DFT results

In the lab, unstrained KBr (Fm-3m) shows an exciton binding energy of 700 meV, or 0.7 eV (Frenkel exciton) and a refractive index of 1.53 (infrared). Calculations on rocksalt KBr [Fm-3m, #225] ([111] axis strained uniaxially by -3%) with G0W0+BSE yield a binding energy of the lowest direct exciton of 0.792 eV, an energy of the lowest bright exciton of 6.515 eV and a refractive index at 589 nm with excitons of 1.672.
Calculations on rhombohedral C6H12N3OP [R3m, #160] with HSE06+BSE yield a binding energy of the lowest direct exciton of 1.473 eV, an energy of the lowest bright exciton of 4.865 eV and a refractive index at 589 nm with excitons of 1.753.
Calculations on SrSbAsO6 [P312] (+3% shear strain between [1-100] and [0001]) with HSE06+BSE yield a binding energy of the lowest direct exciton of 0.769 eV, a reflectance at 589 nm of 10.31 % and a refractive index at 589 nm of 1.946.
With HSE06+BSE, we obtain for CClN [R3m] a binding energy of the lowest direct exciton of 3.865 eV, an energy of the lowest bright exciton of 4.597 eV and a refractive index at 589 nm with excitons of 1.719.
With HSE06+BSE, we obtain for orthorhombic Ge2H6O2Se [Cmcm, #63] (at the lattice parameters of Ge2H6O2S) a binding energy of the lowest direct exciton of 1.151 eV, an energy of the lowest bright exciton of 2.723 eV and a refractive index at 589 nm with excitons of 2.111.
With HSE06+BSE, we obtain for C12H10Cl2ZnN2O4 [P-1] (-1.5% uniaxial strain along [100]) a binding energy of the lowest direct exciton of 1.378 eV.
Calculations on triclinic C2H6N10O2 [P-1, #2] with G0W0+BSE yield a binding energy of the lowest direct exciton of 1.734 eV, an energy of the lowest bright exciton of 4.699 eV and a refractive index at 589 nm with excitons of 1.741.
Calculations on triclinic C8H8OS2 [P-1, #2] with G0W0+BSE yield a binding energy of the lowest direct exciton of 1.093 eV, an energy of the lowest bright exciton of 2.919 eV and a refractive index at 589 nm with excitons of 1.960.